Crystal, Space group, Functional, avg. Im ε_inter for λ from 800 to 2500 nm
Sc2ZrRh3Ge3, Amm2, DFT-r2SCAN, 23